Computed values

Crystal & Symmetry & System & Functional & Lowest Γ-point phonon frequency excluding acoustic modes (imaginary reported as negative) [cm^-1] \\
\hline
As3 Ga3 In1 P1 & R3m & +3% strain along [1-100], no Poisson relaxation & PBEsol & 41.44 \\